First-principles data

[r2SCAN] B₄Mn₂W (Immm, #71), neutral Mn vacancy (VMn), Mn-rich: defect formation energy without geometry optimisation = 2.23 eV
[HSE06] F₆LaSc (Fm-3m, #225), (1 1 0) slab, terminated by 2 F, with LaScF₂ beneath, from the bulk band edges: electron affinity (EA) = 2.04 eV
[r2SCAN with HSE06 band edges] ordered CuAlSe₀.₅S₁.₅ (C2, #5), Al-on-Cu antisite defect (AlCu): zero-phonon transition energy for hole capture by the q = 0 defect = 1.52 eV, relaxation energy E_rel (hole capture, initial charge 0) = 0.76 eV, avg. phonon energy (h⁺ capture at q = 0) = 28 meV, crossing-point barrier for nonradiative multiphonon hole capture by the center in charge state 0 = 0.19 eV, luminescence peak if a centre of charge 0 captures a hole radiatively = 0.76 eV, photoluminescence linewidth at 300 K for recombination of a valence-band hole with the defect in charge state 0 = 0.49 eV
[r2SCAN+rVV10] SeTe₂ (R3m, #160), (11-20) slab, terminated by half a plane of SeTe2, with SeTe2 beneath, from the bulk band edges: VBM depth below vacuum = 5.32 eV
[r2SCAN+rVV10 with HSE06 band edges] chalcopyrite cadmium tin arsenide, As-on-Sn antisite defect (AsSn), in the growth that favours it most: formation energy in the +1 charge state with the Fermi level at the valence band maximum = 0.50 eV, formation energy in the 0 charge state with the Fermi level at the valence band maximum = 0.77 eV
[r2SCAN+rVV10 with HSE06 band edges] InLiMg₂Se₄ (Pmn2₁, #31), N replacing Se (NSe), site 2a at 0 0.83 0.12, in the growth that favours it most: formation energy with the Fermi level at midgap = 2.35 eV
[r2SCAN] lithium oxide (Pnma, #62), (1 0 1) slab, Li₂O-terminated, with Li beneath, from the bulk band edges (remark: The electron affinity lies outside the usual range, so it may be wrong): electron affinity (EA) = -3.92 eV
[PBE0] ordered Hf₀.₅Zr₀.₅O₂ (Pc, #7), O-O pair (Oᵢ–Oᵢ), an ordered alloy: (+2/0) defect level above the top of the valence band = 1.47 eV
[r2SCAN+rVV10 with HSE06 band edges] Ag₂CdSe₃SiTe (Cm, #8), Si vacancy (VSi), in the growth that favours it most: formation energy in the -4 charge state with the Fermi level at the valence band maximum = 6.68 eV
[HSE06] GaₓB₁₋ₓN (x = 0.969) (F-43m, #216), statistically disordered mixed crystal: computed electronic band gap = 3.10 eV
[r2SCAN+U] Mn₃Nb₆O₁₁ (P-3m1, #164): volume per atom = 12.3 Å³ per atom
[r2SCAN+U] BaCo₂O₈P₂ (R-3, #148), (0001) slab, terminated by half a plane of Ba, with O beneath, from the bulk band edges: electron affinity (EA) = 1.41 eV